{"compound": "cubic C (carbon)", "space_group": "Fd-3m", "system": "B_C-S_C, charge 0, spin 1/2, about Cs symmetry, nucleus: C with 3 C at 1.52 to 1.54 Å and 1 B at 1.55 Å, 2.53 Å from the atom with the most spin", "method": "HSE06 hybrid DFT", "smallest-magnitude principal value of the ¹³C hyperfine tensor [MHz]": 19.9, "middle principal component of the carbon-13 HFC tensor (ordered by magnitude) [MHz]": 20.2, "¹³C hyperfine tensor eigenvalue with the largest absolute value [MHz]": 24.5, "core contribution to A_iso(¹³C) [MHz]": -0.93}
{"compound": "4H-silicon carbide", "system": "point defect Au_Si, 4H polytype, charge 0, spin 3/2, on the hexagonal site of Si, about C3v symmetry, nucleus: C with 4 Si at 1.88 to 1.89 Å, 4.77 Å from the atom with the most spin, mean of 3 alike", "method": "HSE06 hybrid DFT", "smallest-magnitude principal value of the ¹³C hyperfine tensor [MHz]": 3.74, "middle principal component of the carbon-13 HFC tensor (ordered by magnitude) [MHz]": 3.84, "¹³C hyperfine tensor eigenvalue with the largest absolute value [MHz]": 7.51, "core contribution to A_iso(¹³C) [MHz]": -1.18}